## (101) surface of α-cristobalite SiO2 with 4.9 Q³ silanols/nm², band of the Hf-O stretch of OH bonded to Hf (mixed with the motion of the slab's own bonds; the highest in wavenumber of 3 such; one mode per cell) at the reacting site before the step Hf-O-H* + SiCl4 → Hf-O-SiCl3* + HCl (earlier: HfCl4 binds at O-H and loses Cl as HCl, then H2O replaces the grafted group's Cl with OH, releasing HCl (three times)), cell area 1.6 nm²
rev-vdW-DF2 results
mean bond length ⟨r⟩ of the stretching bonds: 1.924 Å

## saturated GaN(10-10) with one Ga–NH2 bond per topmost Ga and one N–H bond per topmost N, band of the antisymmetric N-H stretch of weakly hydrogen-bonded NH2 bonded to Ga (6 modes per cell), cell area 1.0 nm²
rev-vdW-DF2 results
mean bond length ⟨r⟩ of the stretching bonds: 1.026 Å

## hydroxylated monoclinic HfO2(-111) with terminal and bridging OH densities of 2.3 and 2.3 nm⁻² respectively, band of the O-H stretch of OH bonded to Hf (one mode per cell) at the reacting site after the step (O)2HfCl2* + H2O → (O)2HfCl(OH)* + HCl (earlier: HfCl4 binds at O-H and loses Cl as HCl, then the grafted group loses Cl as HCl to another O-H), cell area 1.3 nm²
PBEsol results
remark: the product may have lower forms
mean bond length ⟨r⟩ of the stretching bonds: 0.972 Å

## adsorbate-free Si(001)-(2x1), band of the Si-H stretch of SiH bonded to C and two Si (one mode per cell) at the reacting site after the step Si2H6(g) → Si2H5* + H* (at the two atoms of one dimer (bare Si and bare C)), cell area 2.4 nm²
PBEsol results
remark: the product may have lower forms
mean bond length ⟨r⟩ of the stretching bonds: 1.509 Å

## β-Si3N4(0001) with 6.0 NH2 and 6.0 NH per nm², band of the Si-N stretch of NH2 bonded to Si (mixed with the motion of the slab's own bonds; 2 modes per cell) at the reacting site after the step N-H* + MoCl5 → N-MoCl4* + HCl, 1.5 nm² cell
PBEsol results
remark: the product may have lower forms
mean bond length ⟨r⟩ of the stretching bonds: 1.718 Å

## bare ruthenium (0001) substrate, band of the Ru-S stretch of S bonded to C and three Ru (mixed with the skeletal bend at Ru bonded to 9 Ru and S; skeletal bend at S bonded to C and three Ru; the higher in wavenumber of 2 such; one mode per cell) at the reacting site after the step EtSH → SEt* + H* (EtSH dissociates at a bond to H), cell area 1.0 nm²
PBEsol results
remark: the product may have lower forms
mean bond length ⟨r⟩ of the stretching bonds: 2.282 Å

## hydroxylated α-Al2O3(0001) slab bearing 15.3 bridging OH per square nanometer of surface, band of the Mo-F stretch of F bonded to Mo (one mode per cell) at the reacting site after the step O-MoF5* + H2O → O-MoF4(OH)* + HF (earlier: MoF6 binds at O-H and loses F as HF), cell area 1.4 nm²
r²SCAN+rVV10 results
remark: the product may have lower forms
mean bond length ⟨r⟩ of the stretching bonds: 1.851 Å
k_∥ (Cartesian, interatomic, along the bond): 23.0 eV/Å²
share of the assigned vibration in the band: 77 %

## hydroxylated wurtzite ZnO(0001) (5.6 bridging OH/nm²), band of the O-H stretch of OH bonded to Mo and Zn (one mode per cell) at the reacting site after the step O-H* + MoO2Cl2 → O-MoO2Cl* + HCl, cell area 1.1 nm²
r²SCAN+rVV10 results
remark: the slab has an unscreened polarization field; the product may have lower forms
mean bond length ⟨r⟩ of the stretching bonds: 0.966 Å
k_∥ (Cartesian, interatomic, along the bond): 48.0 eV/Å²

## AlN(10-10), with one NH2 on each top Al and one H on each top N, band of the symmetric N-H stretch of weakly hydrogen-bonded NH2 bonded to Al and Hf (one mode per cell) at the reacting site after the step N-H* + Hf(NMe2)4 → N-Hf(NMe2)3* + HNMe2, 0.9 nm² cell
PBEsol results
remark: the product may have lower forms
mean bond length ⟨r⟩ of the stretching bonds: 1.035 Å